First-principles data

## BaAl<sub>4</sub>Se<sub>7</sub> in Pc, monoclinic, neutral missing selenium atom (site 4 of 7), periodic cell with 24 atoms
HSE06 results
mean outward shift of the defect site's first shell of neighbours: -0.370 Å
largest shift of a host atom: 0.722 Å